r2SCAN gives neutral interstitial Pb in Pb5SnS5Te (Cm) (36-atom host supercell, chemical potentials taken from the elemental phases) (remark: doubtful: it includes the strain energy of another functional's geometry) a defect formation enthalpy ΔHf of 1.1 eV.
r2SCAN+D3(BJ) predicts that Pt2SSe2Te (Cm) has an E_f of -0.4 eV/atom.
HSEsol gives the Sb5Se8 (001) surface (F-43m) (11.7 Å thick film) a calculated band-gap energy of 0.0 eV.
r2SCAN predicts that K on the Sr site in SrLaAuSTe2 (Cmcm) (substituted fraction x = 1/6) (remark: doubtful: the cells may differ in a second way, such as a distortion that only some of them made, so their differences needn't come from the stated change) has a ΔE_sub of 2.1 eV.